Relaxed structures from a DFT study of these cases:
- N on O's site with added H near the interface of amorphous Al2O3 on amorphous InGaZnO4
- N on O's site near the interface of amorphous Al2O3 on amorphous InGaZnO4

They can include metastable forms and reference structures, such as a clean host or a free molecule. Learned potentials proposed many of the starting structures, and made any amorphous part.

A periodic cell (Al52Ga20HIn20NO157Zn20, charge +3, net moment 1 μB), relaxed in r2SCAN:
271
Lattice="11 0 0 0 11 0 0 0 25.6374" pbc="T T T"
O 7.57 9.482 0.241
Ga 8.294 3.745 0.319
O 0.266 9.915 0.268
In 2.582 3.941 0.506
Zn 6.942 0.256 0.67
Zn 3.549 0.514 0.666
O 5.694 7.192 0.671
Ga 5.698 5.305 1.076
O 8.979 5.309 1.122
In 3.57 7.5 1.091
In 9.402 9.077 1.064
O 5.862 3.225 1.187
In 10.947 6.136 1.159
O 1.384 7.711 1.159
O 3.846 5.37 1.365
O 3.111 2.181 1.647
O 9.079 2.636 1.609
Zn 10.977 2.895 1.635
O 3.334 9.813 1.626
O 0.431 0.976 1.767
Zn 1.457 9.631 1.851
O 0.932 4.463 2.191
O 5.827 0.263 2.372
O 8.793 10.594 2.486
Ga 5.76 2.098 2.564
O 9.631 7.541 2.562
O 6.398 5.553 2.877
Zn 8.459 5.804 2.962
Ga 10.365 0.307 3.083
O 4.293 7.695 3.109
Ga 2.827 1.991 3.427
Zn 8.807 2.863 3.483
O 0.389 9.727 3.515
In 4.282 9.874 3.498
O 7.119 2.087 3.842
O 1.025 6.707 3.758
O 4.572 2.679 3.903
Zn 4.956 4.686 3.921
Ga 1.325 4.866 3.968
Ga 10.72 7.988 3.991
In 7.366 10.898 4.114
O 2.94 0.364 4.236
Zn 2.849 7.119 4.248
O 9.376 4.499 4.273
In 6.039 7.306 4.276
O 1.655 2.995 4.39
O 10.09 1.45 4.508
O 6.017 9.37 4.513
O 3.197 5.191 4.59
O 7.935 6.856 4.999
Zn 1.597 10.18 5.013
O 2.933 8.811 5.156
Ga 5.735 2.404 5.457
O 6.155 4.221 5.523
O 8.727 10.033 5.506
Zn 0.058 2.951 5.598
O 10.662 8.134 5.816
O 0.819 4.86 5.904
O 6.59 0.883 5.954
In 8.289 4.949 5.953
O 5.104 6.816 6.152
In 2.758 3.965 6.312
In 9.757 0.515 6.473
O 4.151 2.312 6.619
In 8.643 8.192 6.569
Zn 0.265 6.49 6.704
O 0.843 10.732 6.737
In 3.853 8.23 6.924
Zn 2.704 0.873 7.047
O 9.691 2.612 7.04
O 1.487 2.484 7.175
Zn 5.694 5.322 7.25
O 4.153 10.33 7.333
O 9.387 6.262 7.388
O 1.729 7.598 7.626
In 6.351 10.731 7.613
O 7.405 4.396 7.794
O 7.027 8.743 7.809
Ga 0.807 9.224 7.821
O 3.982 4.511 8.02
O 8.399 0.389 8.133
In 8.022 2.514 8.509
Ga 4.389 2.569 8.53
O 10.132 9.072 8.621
O 6.039 1.762 8.693
In 0.153 3.014 8.707
Zn 8.521 5.49 9.02
O 3.275 1.09 9.133
O 4.131 8.198 9.079
Ga 3.854 10.138 9.204
O 1.942 9.676 9.347
O 5.926 5.989 9.387
O 10.898 1.133 9.555
Zn 2.219 7.538 9.585
In 6.28 8.028 9.626
O 9.381 3.782 9.679
Ga 4.343 5.193 9.767
O 5.655 10.207 9.869
In 9.333 10.901 9.948
O 1.554 3.941 9.971
Zn 1.561 0.42 10.058
Ga 10.03 7.979 10.131
O 8.382 7.117 10.166
O 4.362 3.401 10.324
O 0.487 6.928 10.403
Zn 6.11 1.037 10.548
O 8.017 1.444 10.601
O 3.253 6.268 10.828
Ga 2.73 2.906 11.019
O 9.869 9.435 11.328
In 0.805 5.216 11.529
O 2.029 1.354 11.66
In 9.046 2.834 11.734
Ga 4.123 7.527 11.905
O 3.386 9.284 11.93
Zn 7.96 6.516 11.99
O 5.958 7.756 11.99
O 5.102 1.198 12.148
O 10.82 3.587 12.355
O 8.26 4.733 12.376
O 2.491 4.01 12.556
Zn 4.733 10.439 12.646
O 10 1.056 12.861
Ga 0.824 1.246 13.051
H 2.088 3.401 13.249
O 8.365 7.983 13.21
Ga 9.831 9.169 13.181
N 5.125 3.972 13.43
O 0.523 8.287 13.449
Ga 2.17 9.142 13.356
Ga 5.79 2.17 13.509
O 3.383 7.101 13.505
Zn 3.613 5.172 13.647
O 0.473 5.636 13.623
O 7.611 2.458 13.656
Ga 6.659 8.372 13.748
O 1.56 10.801 13.926
O 6.097 4.731 13.959
O 6.148 10.139 13.972
Al 7.936 4.279 14.053
Al 0.037 4.009 14.157
O 1.144 2.591 14.259
Al 0.568 6.989 14.701
O 9.559 10.046 14.742
In 9.216 1.184 14.84
O 9.441 3.68 14.885
O 3.146 9.201 14.987
O 7.741 5.759 15.064
O 5.262 1.518 15.211
O 5.759 7.601 15.209
Al 3.671 7.511 15.408
O 4.135 5.742 15.546
Al 6.112 10.977 15.575
Al 5.939 5.718 15.66
O 1.973 6.782 15.689
Al 2.051 10.464 15.691
O 3.086 3.48 15.808
O 10.245 7.308 15.781
O 0.672 4.297 16.026
O 7.715 0.44 16.145
Al 1.44 2.548 16.085
Al 2.45 5.101 16.201
Al 9.895 9.059 16.237
O 2.345 1.06 16.274
Al 8.68 6.606 16.284
O 10.605 1.898 16.439
Al 4.615 2.794 16.37
O 8.206 8.373 16.424
O 0.59 9.685 16.368
O 5.883 4.073 16.558
Al 9.835 3.56 16.742
O 5.519 9.782 16.723
Al 6.527 8.261 16.924
O 8.979 5.125 17.247
O 8.124 2.809 17.291
O 6.736 6.404 17.31
O 3.947 7.718 17.317
Al 7.299 4.336 17.603
O 2.801 10.202 17.627
Al 7.877 1.15 17.78
O 4.368 1.995 17.898
O 2.505 5.252 17.935
Al 4.256 9.349 17.892
O 1.581 2.619 18.043
Al 2.693 1.108 18.136
Al 1.065 9.613 18.08
Al 2.767 6.914 18.414
O 10.196 9.121 18.437
O 10.364 3.508 18.531
O 6.483 0.512 18.644
O 1.401 7.983 18.592
O 9.35 0.784 18.688
Al 10.922 1.784 18.655
Al 1.159 4.314 18.73
O 6.669 8.505 18.704
O 0.93 0.227 18.815
O 0.12 5.764 18.899
Al 7.186 6.795 19.149
Al 9.454 5.071 19.214
O 7.446 4.777 19.313
O 8.939 6.882 19.258
Al 10.712 7.457 19.262
Al 5.156 1.541 19.476
Al 9.486 10.287 19.624
O 4.544 9.372 19.667
O 3.393 0.922 19.849
Al 6.379 9.972 19.831
O 3.475 6.751 20.005
O 0.468 1.923 20.437
O 1.879 4.249 20.399
O 5.957 6.41 20.372
O 6.019 2.823 20.456
O 8.011 10.153 20.495
Al 0.979 0.207 20.722
Al 6.158 4.641 20.813
Al 4.851 7.777 20.799
O 2.091 9.793 20.849
O 5.592 0.378 20.89
O 9.754 4.755 20.938
O 0.108 7.512 20.991
O 10.46 10.356 21.05
Al 3.775 10.521 20.958
Al 2.953 5.484 21.117
Al 1.282 2.994 21.518
O 6.207 8.806 21.471
O 4.386 4.576 21.658
Al 6.617 1.682 21.837
Al 0.043 5.817 21.819
Al 1.671 8.199 21.79
O 3.606 8.259 22.042
Al 7.609 9.631 22.147
O 1.804 6.299 22.18
O 8.286 2.355 22.261
O 7.198 4.865 22.316
Al 8.892 4.212 22.409
O 0.989 0.495 22.527
O 2.684 2.469 22.53
O 0.381 3.968 22.645
O 3.874 10.961 22.762
Al 4.146 3.371 22.938
Al 10.607 10.252 22.867
O 7.004 0.115 23.016
O 9.074 9.088 22.994
O 5.616 2.403 23.14
O 9.781 5.956 23.098
Al 2.461 0.856 23.32
O 0.775 8.883 23.286
O 5.03 6.455 23.61
Al 6.584 5.769 23.721
Al 4.141 7.921 23.666
Al 5.359 10.843 23.747
Al 9.274 7.474 23.778
Al 8.712 1.728 23.884
O 10.006 0.535 24.195
O 9.311 3.551 24.237
O 7.579 7.179 24.211
O 5.357 9.139 24.266
Al 0.099 3.932 24.351
O 4.068 3.484 24.704
O 2.823 8.053 24.795
O 2.138 0.512 24.974
Al 5.718 2.649 25.032
Al 1.041 8.405 25.025
O 6.695 4.618 25.113
O 5.2 0.815 25.244
O 7.503 1.955 25.189
O 1.006 5.145 25.226
O 10.27 7.666 25.241
Al 6.55 8.23 25.216
O 0.595 2.573 25.361
Al 0.439 0.741 25.516

A periodic cell (Al52Ga20HIn20NO157Zn20, charge +4, net moment 2 μB), relaxed in r2SCAN:
271
Lattice="11 0 0 0 11 0 0 0 25.6374" pbc="T T T"
Ga 8.257 3.719 0.115
O 7.575 9.459 0.221
O 0.266 9.889 0.249
In 2.606 3.958 0.498
Zn 6.829 0.143 0.725
Zn 3.505 0.525 0.67
O 5.72 7.19 0.68
Ga 5.7 5.302 1.087
In 3.6 7.52 1.083
O 1.412 7.709 1.149
In 9.406 9.07 1.052
O 5.818 3.205 1.174
O 8.998 5.188 1.194
In 0.01 6.132 1.204
O 3.851 5.384 1.353
Zn 0.08 2.87 1.602
O 9.121 2.98 1.631
O 3.334 9.819 1.629
O 0.284 0.958 1.712
O 3.025 2.183 1.651
Zn 1.459 9.622 1.833
O 0.941 4.453 2.212
O 5.787 0.26 2.402
O 9.634 7.497 2.535
O 8.765 10.583 2.477
Ga 5.801 2.103 2.574
O 6.405 5.539 2.88
Zn 8.441 5.819 3.049
Ga 10.345 0.262 3.108
O 4.303 7.696 3.105
Ga 2.847 1.999 3.45
O 0.386 9.704 3.497
In 4.265 9.87 3.518
Zn 8.859 2.862 3.565
O 1.032 6.693 3.712
O 7.184 2.054 3.797
O 4.6 2.666 3.903
Zn 4.976 4.684 3.952
Ga 1.332 4.856 3.991
Ga 10.721 7.959 3.977
In 7.359 10.886 4.136
O 2.915 0.358 4.231
Zn 2.854 7.108 4.235
O 9.395 4.523 4.296
In 6.031 7.309 4.296
O 1.665 2.993 4.411
O 10.105 1.452 4.498
O 6.006 9.369 4.533
O 3.208 5.185 4.593
O 7.935 6.847 4.993
Zn 1.584 10.159 5.021
O 2.928 8.797 5.147
Ga 5.707 2.403 5.498
O 6.175 4.204 5.531
O 8.752 10.043 5.5
Zn 0.099 2.936 5.643
O 10.655 8.111 5.788
O 6.581 0.887 5.947
O 0.832 4.877 5.915
In 8.312 4.945 5.99
O 5.091 6.802 6.154
In 2.763 3.991 6.345
In 9.76 0.524 6.497
O 4.136 2.319 6.631
In 8.656 8.2 6.575
Zn 0.27 6.503 6.73
O 0.843 10.732 6.738
In 3.849 8.23 6.926
O 9.686 2.625 7.034
Zn 2.693 0.876 7.065
O 1.486 2.501 7.195
Zn 5.707 5.333 7.273
O 4.144 10.33 7.327
O 9.392 6.268 7.402
O 1.726 7.617 7.632
In 6.344 10.734 7.618
O 7.409 4.401 7.811
O 7.023 8.74 7.789
Ga 0.817 9.248 7.86
O 3.992 4.515 8.034
O 8.392 0.393 8.137
In 8.02 2.517 8.527
Ga 4.383 2.572 8.552
O 10.127 9.073 8.614
O 6.035 1.769 8.692
In 0.15 3.022 8.733
Zn 8.521 5.496 9.043
O 3.276 1.087 9.13
O 4.134 8.201 9.076
Ga 3.857 10.138 9.205
O 5.931 5.995 9.382
O 1.945 9.682 9.369
O 10.904 1.109 9.504
Zn 2.223 7.534 9.596
In 6.289 8.035 9.623
O 9.38 3.784 9.69
Ga 4.352 5.201 9.782
O 5.67 10.212 9.84
O 1.55 3.96 9.982
In 9.329 10.911 9.961
Zn 1.566 0.432 10.072
Ga 10.029 7.988 10.137
O 8.38 7.129 10.17
O 4.356 3.408 10.338
O 0.484 6.931 10.401
Zn 6.107 1.032 10.552
O 8.014 1.453 10.601
O 3.265 6.279 10.834
Ga 2.723 2.934 11.041
O 9.875 9.444 11.33
In 0.779 5.226 11.542
O 2.02 1.376 11.661
In 9.03 2.838 11.757
Ga 4.135 7.544 11.906
O 3.392 9.298 11.925
Zn 7.955 6.533 12.001
O 5.969 7.764 11.989
O 5.096 1.203 12.145
O 10.814 3.583 12.362
O 8.267 4.751 12.381
O 2.478 4.029 12.575
Zn 4.712 10.457 12.683
O 9.994 1.052 12.859
Ga 0.817 1.252 13.053
O 8.369 8 13.215
Ga 9.836 9.185 13.189
H 2.08 3.415 13.268
N 5.127 3.99 13.418
O 0.521 8.291 13.449
Ga 2.172 9.136 13.35
Ga 5.788 2.185 13.499
O 3.381 7.122 13.502
O 7.61 2.47 13.644
Zn 3.617 5.192 13.643
O 0.451 5.643 13.631
Ga 6.664 8.388 13.751
O 1.564 10.803 13.911
O 6.099 4.744 13.956
O 6.148 10.152 13.975
Al 7.936 4.291 14.056
Al 0.03 4.012 14.166
O 1.135 2.592 14.264
Al 0.564 6.997 14.705
In 9.219 1.187 14.846
O 9.563 10.055 14.755
O 9.434 3.677 14.893
O 3.155 9.215 14.982
O 7.742 5.766 15.07
O 5.262 1.532 15.201
O 5.761 7.612 15.209
Al 3.675 7.523 15.406
O 4.136 5.752 15.54
Al 6.111 10.991 15.574
Al 5.94 5.73 15.658
O 1.976 6.79 15.685
Al 2.051 10.473 15.674
O 3.084 3.487 15.802
O 10.25 7.314 15.794
O 0.67 4.301 16.03
O 7.711 0.455 16.149
Al 1.442 2.553 16.087
Al 2.451 5.109 16.194
O 2.345 1.062 16.269
Al 8.683 6.614 16.287
Al 9.9 9.065 16.252
Al 4.615 2.805 16.361
O 8.207 8.38 16.427
O 0.602 9.689 16.36
O 10.604 1.901 16.451
O 5.882 4.084 16.556
Al 9.832 3.564 16.748
O 5.526 9.797 16.728
Al 6.529 8.271 16.924
O 8.12 2.819 17.306
O 8.98 5.131 17.254
O 6.736 6.414 17.314
O 3.955 7.73 17.317
Al 7.296 4.349 17.601
O 2.81 10.212 17.635
Al 7.877 1.158 17.782
O 4.369 1.995 17.884
O 2.51 5.256 17.929
Al 4.264 9.36 17.893
O 1.587 2.616 18.044
Al 2.697 1.105 18.127
Al 1.078 9.616 18.069
Al 2.775 6.918 18.406
O 10.197 9.12 18.412
O 10.369 3.507 18.532
Al 10.924 1.783 18.647
O 1.407 7.985 18.582
O 6.485 0.521 18.659
O 9.347 0.783 18.689
Al 1.167 4.314 18.72
O 6.674 8.517 18.709
O 0.929 0.224 18.816
O 0.126 5.759 18.909
Al 7.196 6.807 19.144
Al 9.458 5.068 19.219
Al 10.721 7.456 19.247
O 7.437 4.793 19.314
O 8.948 6.884 19.264
Al 5.147 1.545 19.457
Al 9.491 10.278 19.605
O 4.56 9.392 19.675
O 3.419 0.916 19.846
Al 6.389 9.988 19.831
O 3.492 6.755 19.996
O 0.469 1.917 20.441
O 5.988 2.86 20.42
O 1.898 4.245 20.386
O 5.974 6.439 20.386
O 8.023 10.142 20.495
Al 0.969 0.202 20.72
Al 6.16 4.672 20.794
Al 4.855 7.793 20.791
O 2.089 9.794 20.846
O 5.633 0.406 20.926
O 9.75 4.721 20.94
O 0.125 7.512 20.971
O 10.461 10.333 21.035
Al 3.764 10.513 20.96
Al 2.963 5.485 21.105
Al 1.288 3 21.505
O 6.198 8.834 21.496
O 4.394 4.582 21.67
Al 6.587 1.763 21.761
Al 0.054 5.811 21.796
Al 1.676 8.184 21.772
O 3.61 8.273 22.03
Al 7.636 9.598 22.134
O 1.82 6.302 22.165
O 8.252 2.315 22.265
O 7.192 4.838 22.307
Al 8.891 4.176 22.414
O 0.978 0.462 22.535
O 2.684 2.444 22.51
O 0.419 3.987 22.638
Al 10.617 10.202 22.843
O 3.877 10.955 22.763
Al 4.138 3.352 22.92
O 9.085 9.052 22.979
O 7.113 0.102 23.106
O 5.602 2.353 23.137
O 9.812 5.991 23.058
Al 2.45 0.842 23.315
O 0.775 8.843 23.282
O 5.048 6.483 23.618
Al 6.586 5.765 23.696
Al 4.147 7.94 23.651
Al 5.37 10.852 23.729
Al 8.461 1.352 23.772
Al 9.298 7.458 23.776
O 9.943 0.438 24.16
O 9.297 3.697 24.195
O 7.603 7.147 24.218
Al 0.078 3.934 24.331
O 5.375 9.15 24.253
O 4.06 3.459 24.689
O 2.84 8.063 24.791
O 2.11 0.513 24.971
Al 5.684 2.616 25.042
Al 1.053 8.382 25.017
O 6.67 4.623 25.104
O 7.513 1.941 25.194
Al 6.555 8.204 25.188
O 5.194 0.792 25.252
O 0.51 2.536 25.312
O 1.007 5.111 25.251
O 10.268 7.621 25.269
Al 0.38 0.715 25.46

A periodic cell (Al52Ga20HIn20NO157Zn20, charge +2), relaxed in r2SCAN:
271
Lattice="11 0 0 0 11 0 0 0 25.6374" pbc="T T T"
O 7.573 9.477 0.239
Ga 8.297 3.739 0.323
O 0.271 9.91 0.266
In 2.579 3.931 0.508
Zn 6.938 0.248 0.67
Zn 3.551 0.511 0.668
O 5.705 7.189 0.684
Ga 5.697 5.297 1.082
O 8.982 5.301 1.127
In 3.575 7.495 1.087
In 9.405 9.073 1.065
O 5.854 3.212 1.191
In 10.952 6.129 1.165
O 1.387 7.705 1.153
O 3.843 5.367 1.351
O 9.075 2.629 1.615
Zn 10.974 2.882 1.638
O 3.34 9.803 1.619
O 3.102 2.172 1.651
O 0.424 0.964 1.768
Zn 1.463 9.625 1.851
O 0.935 4.447 2.189
O 5.829 0.255 2.367
O 8.8 10.58 2.493
Ga 5.775 2.088 2.574
O 9.635 7.53 2.554
O 6.395 5.532 2.881
Zn 8.461 5.791 2.972
Ga 10.373 0.29 3.097
O 4.295 7.68 3.103
Ga 2.829 1.978 3.434
Zn 8.821 2.844 3.498
O 0.397 9.709 3.515
In 4.285 9.857 3.497
O 1.03 6.686 3.734
O 7.131 2.067 3.849
O 4.577 2.656 3.907
Zn 4.965 4.665 3.945
Ga 1.325 4.844 3.973
Ga 10.726 7.966 3.985
In 7.374 10.885 4.128
O 2.93 0.34 4.22
Zn 2.853 7.095 4.241
O 9.378 4.489 4.274
In 6.042 7.287 4.277
O 1.65 2.977 4.391
O 10.098 1.432 4.52
O 6.028 9.35 4.491
O 3.197 5.168 4.59
O 7.939 6.836 4.995
Zn 1.601 10.15 5.026
O 2.938 8.784 5.149
Ga 5.72 2.383 5.478
O 6.157 4.196 5.531
O 8.743 10.026 5.512
Zn 0.073 2.929 5.622
O 10.658 8.103 5.801
O 0.822 4.857 5.904
O 6.563 0.852 5.954
In 8.298 4.932 5.965
O 5.097 6.787 6.139
In 2.759 3.976 6.343
In 9.767 0.5 6.503
O 4.132 2.304 6.624
In 8.652 8.18 6.575
Zn 0.262 6.481 6.725
O 0.853 10.705 6.747
In 3.856 8.207 6.923
O 9.684 2.603 7.043
Zn 2.688 0.856 7.062
O 1.48 2.488 7.189
Zn 5.694 5.308 7.268
O 4.146 10.303 7.317
O 9.385 6.245 7.399
O 1.726 7.585 7.638
In 6.343 10.718 7.633
O 7.408 4.379 7.793
O 7.018 8.719 7.783
Ga 0.818 9.218 7.87
O 3.99 4.514 8.038
O 8.392 0.374 8.141
Ga 4.362 2.546 8.542
In 8.01 2.501 8.527
O 10.125 9.049 8.619
O 6.024 1.76 8.699
In 0.135 3.002 8.727
Zn 8.496 5.483 9.042
O 3.264 1.039 9.102
O 4.146 8.182 9.063
Ga 3.856 10.111 9.198
O 5.955 5.967 9.382
O 1.945 9.645 9.381
O 10.914 1.075 9.477
Zn 2.226 7.484 9.598
In 6.287 8.018 9.618
O 9.364 3.769 9.694
Ga 4.393 5.159 9.826
O 5.673 10.204 9.83
O 1.495 3.965 9.993
In 9.33 10.904 9.97
Zn 1.576 0.411 10.071
Ga 10.014 7.971 10.148
O 8.361 7.124 10.169
O 4.296 3.357 10.305
O 0.465 6.907 10.413
Zn 6.088 1.035 10.571
O 8.007 1.438 10.594
O 3.292 6.278 10.817
Ga 2.674 2.96 11.063
O 9.881 9.435 11.332
In 0.666 5.194 11.559
O 2.002 1.377 11.654
In 8.988 2.829 11.779
Ga 4.146 7.521 11.92
O 3.413 9.288 11.935
Zn 7.86 6.529 12.008
O 5.982 7.748 11.984
O 5.084 1.226 12.154
O 10.821 3.49 12.38
O 8.447 4.812 12.386
O 2.426 4.057 12.582
Zn 4.687 10.502 12.708
O 9.977 1.004 12.854
Ga 0.799 1.243 13.05
N 5.225 4.139 13.075
O 8.363 8.015 13.21
Ga 9.83 9.196 13.197
H 2.066 3.436 13.281
Ga 5.707 2.378 13.44
Ga 2.183 9.096 13.354
O 3.354 7.124 13.502
O 0.51 8.283 13.466
O 7.592 2.514 13.597
Zn 3.723 5.151 13.589
O 0.355 5.626 13.641
Ga 6.665 8.397 13.754
O 6.197 4.905 13.878
O 1.574 10.786 13.893
Al 7.938 4.346 14.022
O 6.137 10.15 13.972
Al 0.011 3.98 14.182
O 1.118 2.56 14.289
Al 0.538 6.977 14.712
In 9.18 1.224 14.827
O 9.56 10.073 14.764
O 9.416 3.631 14.906
O 3.15 9.205 14.996
O 7.815 5.775 15.111
O 5.261 1.566 15.16
O 5.774 7.605 15.208
Al 3.669 7.503 15.394
Al 6.096 0.026 15.546
O 4.143 5.743 15.526
Al 5.961 5.691 15.556
O 1.966 6.774 15.672
Al 2.043 10.472 15.658
O 3.077 3.473 15.819
O 10.26 7.332 15.835
O 0.662 4.294 16.028
O 7.696 0.486 16.139
Al 1.443 2.549 16.099
Al 2.469 5.102 16.174
O 2.341 1.053 16.272
Al 4.629 2.809 16.337
Al 8.692 6.633 16.341
Al 9.899 9.083 16.251
O 8.211 8.404 16.448
O 0.6 9.702 16.37
O 10.605 1.897 16.493
O 5.892 4.088 16.533
O 5.527 9.809 16.709
Al 9.828 3.561 16.76
Al 6.523 8.265 16.905
O 8.119 2.84 17.327
O 9.008 5.136 17.283
O 6.769 6.409 17.319
O 3.95 7.728 17.308
Al 7.293 4.385 17.586
O 2.814 10.216 17.65
Al 7.875 1.173 17.779
O 4.388 2.001 17.876
O 2.501 5.261 17.916
Al 4.271 9.36 17.879
O 1.598 2.619 18.049
Al 2.713 1.114 18.122
Al 1.084 9.624 18.075
Al 2.769 6.92 18.397
O 10.204 9.132 18.438
O 10.384 3.517 18.546
Al 10.926 1.784 18.626
O 1.407 7.993 18.594
O 6.491 0.52 18.652
O 9.342 0.792 18.693
Al 1.166 4.318 18.721
O 6.649 8.513 18.698
O 0.925 0.227 18.823
O 0.135 5.775 18.93
Al 7.186 6.808 19.143
Al 9.46 5.079 19.209
O 7.438 4.794 19.317
O 8.944 6.898 19.259
Al 10.718 7.471 19.26
Al 5.165 1.557 19.461
Al 9.49 10.296 19.619
O 4.544 9.386 19.668
O 3.406 0.946 19.842
Al 6.38 9.984 19.822
O 3.48 6.755 19.99
O 0.468 1.926 20.435
O 1.894 4.247 20.392
O 5.963 6.428 20.382
O 6.019 2.835 20.458
O 8.014 10.143 20.49
Al 0.973 0.214 20.72
Al 6.169 4.655 20.804
Al 4.848 7.792 20.785
O 5.596 0.392 20.89
O 9.747 4.764 20.939
O 2.099 9.808 20.859
Al 3.78 10.546 20.944
O 0.105 7.532 20.995
Al 2.957 5.49 21.105
O 10.456 10.361 21.054
Al 1.286 2.998 21.508
O 6.198 8.82 21.479
O 4.389 4.588 21.663
Al 6.615 1.692 21.831
Al 0.038 5.827 21.804
Al 1.674 8.205 21.786
O 3.603 8.24 22.042
Al 7.61 9.633 22.142
O 1.8 6.298 22.165
O 8.286 2.357 22.261
O 7.201 4.865 22.32
Al 8.896 4.212 22.408
O 0.986 0.496 22.532
O 2.686 2.469 22.527
O 0.378 3.962 22.64
O 3.877 10.961 22.758
Al 4.147 3.376 22.934
Al 10.608 10.251 22.867
O 7.01 0.118 23.017
O 9.072 9.087 22.995
O 5.618 2.409 23.14
O 9.787 5.958 23.098
Al 2.462 0.856 23.317
O 0.776 8.883 23.287
O 5.033 6.449 23.64
Al 6.587 5.762 23.728
Al 4.144 7.915 23.663
Al 5.362 10.838 23.741
Al 9.276 7.474 23.778
Al 8.706 1.722 23.881
O 10.002 0.531 24.198
O 9.311 3.548 24.239
O 7.583 7.172 24.215
Al 0.1 3.927 24.346
O 5.358 9.136 24.267
O 4.065 3.477 24.704
O 2.825 8.05 24.792
O 2.141 0.512 24.973
Al 5.716 2.644 25.034
Al 1.042 8.4 25.024
O 6.696 4.611 25.121
O 5.2 0.809 25.239
O 7.502 1.951 25.191
O 1.005 5.138 25.225
O 10.271 7.662 25.242
Al 6.551 8.223 25.216
O 0.592 2.568 25.361
Al 0.44 0.736 25.516
